First-principles data

Q: What does PBEsol at r2SCAN's lattice give for the boron-nickel pair (B_Si–Ni_i) in diamond cubic silicon (C3v-symmetric defect, net charge -1) (remark: further local modes may be missing)?
A: The bond length r(B–Ni) at the defect centre (64-site cell, one-point Brillouin-zone sampling) is 2.024 Å.